DFT results

* clean (110) facet of Mo, reaction C6H17N2Si* + H2 → SiMe2(NMe2)2 + H* at a full inhibitor layer of bis(dimethylamino)dimethylsilane (bound by SiMe2(NMe2)2 → SiC6H17N2* + ½ H2; 2.0 per nm²), in-plane cell area 1.54 nm², pressure of the gas 10 Pa: transition-state theory on optB88-vdW//r2SCAN+rVV10 (remark: r2SCAN+rVV10 missed its lab check on layers' densities and losses; a barrierless path may exist; a higher saddle may lie on the way) log10(k_rev/s⁻¹) at 250 °C 9.8, decadic logarithm of the reaction probability per incident molecule at 250 °C -3.1
* (001)-oriented ferroelectric KNbO₃ film (P4mm) sandwiched between short-circuited TiN(001) electrodes, 17 cation planes thick, ending in NbO2, rock-salt TiN strained to fit the film, abrupt single-domain model: r2SCAN+rVV10 (remark: not checked against measurements) average out-of-plane polar cation–anion displacement in the bulk 0.14 Å
* gaseous SeH(SiH3): PBE0-D3(BJ) Se-H bond length (central atom to ligand) 1.467 Å, Se-Si bond length (central atom to ligand) 2.277 Å, intrinsic atomic orbital partial charge on the central selenium -0.26 e, central-atom Se charge from Bader charge analysis -0.53 e
* As dangling bond with mixed Al/Ga/In back bonds (one of each) near the As-terminated In₀.₅Ga₀.₅As(001)/Al₂O₃ interface, 1.1 Å into the In0.5Ga0.5As from interface 1, the upper As-terminated (001) face of In0.5Ga0.5As against Al2O3, total charge 0, reaction: among the atoms of As• + HF, a step that breaks F-H and forms As-H: r²SCAN (remark: one path at one site in one model; a more direct path may be much lower; not checked against measurements) activation barrier in the forward direction 0.04 eV, barrier height for the reverse reaction 0.76 eV
* gas-phase reaction Ni(EtCp)2 + NH3 → Ni(EtCp)(NH2) + EtCpH: ωB97M(2)//PBE0-D3(BJ) (remark: not checked against measurements) enthalpy of reaction at 298 K 150.2 kJ/mol
* a-InGaZnO₄ model prepared by cooling at 3 K/ps, O atom (of a hydroxyl; neighbours In at 2.19 Å (which has 5 O), In at 2.19 Å (6 O), In at 2.30 Å (5 O); H at 0.974 Å; 0.97 Å from the defect) at an O vacancy holding two H (charge +2; as one H on metal and a hydroxyl; the missing O was bonded to 2 In and 1 Zn; nearest metals In at 2.1 Å, Zn at 2.1 Å, In at 2.2 Å, Ga at 2.9 Å and Zn at 3.4 Å): LAK ΔSCF on r2SCAN geometries (remark: a learned potential made the glass; without the cell's charged background, about 0.2 eV higher per unit of positive charge) O 1s binding energy relative to the average for oxygen in the defect-free film 1.88 eV
* rutile TiO₂, (100) film at 0% biaxial strain, space group P42/mnm, the ideal rutile cell's axes, single domain at 0 K and fixed strain: r2SCAN+rVV10 with PBEsol's Born charges and ε∞ (remark: this method missed its lab check; undoped rutile TiO2 comes out much too soft) isotropic average of the static dielectric tensor 325, static out-of-plane permittivity 267, static dielectric constant along a 267, static dielectric constant along b 268, static dielectric tensor component ε_cc 440
* MoSe₂–WSe₂–MoSe₂ trilayer slab with atomic planes in the sequence AbA BcB CbC from bottom to top, stacking listed bottom to top, anions in uppercase, layers strained to a common in-plane lattice constant: LDA (remark: not checked against measurements; the LDA lacks long-range dispersion) binding energy per interface between layers 13.04 meV/Å²